Simulation summary

Formula, Space group, Method, Result
Co5Rh2, C2/c, r²SCAN, ρλ product along the least favorable axis 11.9 ×10⁻¹⁶ Ω m²; current spin polarization 41 %
Y₂Ag₃Ga, #25, r²SCAN, imaginary part of the interband dielectric function at 3 eV 7.1; imaginary part of the interband dielectric function at 5 eV 5.8